Crystal; Symmetry; System; Functional; Remark; Result
hexagonal VTaN2; P-6, #174; under +1.8% shear between [1-100] and [11-20]; PET-OMat-S (machine-learned potential); -; "strain energy Es 1.285 meV per atom; shearing stress 2.267 GPa"
tetragonal CaFCl; P4/nmm, #129; (001) biaxial strain, ε = -1.5%; optB88-vdW; -; "strain energy Es 2.078 meV per atom; average in-plane normal stress (+ tensile, − compressive) -1.300 GPa"
hexagonal Zr5HfN6; P-6m2, #187; (10-10) biaxial strain, ε = +2%; PET-OMat-S (machine-learned potential); -; "strain energy Es 14.07 meV per atom; average in-plane normal stress (+ tensile, − compressive) 9.110 GPa"
tetragonal CuBa2Tl2O6; -; -0.5% [001] uniaxial strain; PET-OMAD-S (machine-learned potential); -; "strain energy Es 0.108 meV per atom; uniaxial tensile stress (negative in compression) -0.449 GPa"
alpha-Mg3Sb2; -; (11-20) biaxial strain, ε = +1%; PBEsol+D3(BJ); -; "strain energy Es 1.280 meV per atom; average in-plane normal stress (+ tensile, − compressive) 0.813 GPa"
TlI; -; two-dimensional (2D) nanosheet, biaxially strained in plane by +3%; rev-vdW-DF2; -; "strain energy Es 8.883 meV per atom; average in-plane stress (tensile positive) 0.728 N/m"
monoclinic Bi4AsO4I; C2/m, #12; +0.75% [001] uniaxial strain; SevenNet-0 (machine-learned potential); -; "strain energy Es 0.216 meV per atom; uniaxial tensile stress (negative in compression) 0.436 GPa"
monoclinic Ga4ZnNi; C2/m, #12; (001) in-plane biaxial strain of -2.25%, no out-of-plane cell relaxation; PBEsol; doubtful; strain energy Es 11.31 meV per atom
trigonal ZnCdMgO3; P-3m1, #164; (11-20) in-plane biaxial strain of +2%, no out-of-plane cell relaxation; PBEsol; -; "strain energy Es 8.583 meV per atom; average in-plane normal stress (+ tensile, − compressive) 6.782 GPa"
trigonal Mg4SeTe3; P3m1, #156; (0001) biaxial strain, ε = -1%; PW91; -; "strain energy Es 1.385 meV per atom; average in-plane normal stress (+ tensile, − compressive) -0.642 GPa"
monoclinic AlScCu2O4; C2/m, #12; +1% strain along the [010] axis, no transverse cell relaxation; PBEsol; -; "strain energy Es 0.663 meV per atom; uniaxial tensile stress (negative in compression) 2.295 GPa"
orthorhombic WGeO4; Pnna, #52; (010) biaxial strain, ε = -0.5%; PBE; -; "strain energy Es 0.488 meV per atom; average in-plane normal stress (+ tensile, − compressive) -0.811 GPa"
MgCu2-type W2Zr; -; +2.4% [111] uniaxial strain; EAM (force field); -; "strain energy Es 8.448 meV per atom; uniaxial tensile stress (negative in compression) 6.043 GPa"
rock-salt ScSb; Fm-3m; -1% uniaxial strain along [001]; SevenNet-0 (machine-learned potential); -; "strain energy Es 0.704 meV per atom; uniaxial tensile stress (negative in compression) -0.890 GPa"
RuCoNi; C2/m; -1.5% uniaxial strain along [010]; MACE-MPA-0 (machine-learned potential); -; "strain energy Es 2.320 meV per atom; uniaxial tensile stress (negative in compression) -4.217 GPa"
NbSiC2; P3m1; -2% biaxial strain in the (0001) plane; PBE; -; "strain energy Es 13.25 meV per atom; average in-plane normal stress (+ tensile, − compressive) -8.252 GPa"
rhombohedral AlAg; R-3m, #166; -2% [1-100] uniaxial strain; MACE-MPA-0 (machine-learned potential); -; "strain energy Es 1.226 meV per atom; uniaxial tensile stress (negative in compression) -1.195 GPa"
L12 Pt3Ag; Pm-3m, #221; -4.5% strain along the [001] axis, no transverse cell relaxation; PET-OMat-S (machine-learned potential); -; "strain energy Es 25.67 meV per atom; uniaxial tensile stress (negative in compression) -12.19 GPa"
tetragonal MoWO6; P4cc, #103; (001) biaxial strain, ε = -0.8%; LDA; -; "strain energy Es 1.253 meV per atom; average in-plane normal stress (+ tensile, − compressive) -2.076 GPa"
HfSeTe; -; two-dimensional (2D) nanosheet, biaxially strained in plane by +1.5%; r2SCAN; -; "strain energy Es 4.227 meV per atom; average in-plane stress (tensile positive) 1.122 N/m"
rhombohedral InScN2; R-3m, #166; (0001) biaxial strain, ε = +2.4%; PET-OMAD-S (machine-learned potential); -; "strain energy Es 16.94 meV per atom; average in-plane normal stress (+ tensile, − compressive) 9.397 GPa"
hexagonal H4NF; P6_3mc, #186; (0001) biaxial strain, ε = -0.5%; LDA; -; "strain energy Es 0.034 meV per atom; average in-plane normal stress (+ tensile, − compressive) -0.188 GPa"
zinc-blende AlAs; F-43m, #216; under +2.25% shear between [110] and [001]; GFN1-xTB (tight binding); -; "strain energy Es 1.291 meV per atom; shearing stress 0.857 GPa"
In4S5Se; C2; +1.6% biaxial strain in the (010) plane; SevenNet-0+D3(BJ) (machine-learned potential); -; "strain energy Es 2.602 meV per atom; average in-plane normal stress (+ tensile, − compressive) 1.109 GPa"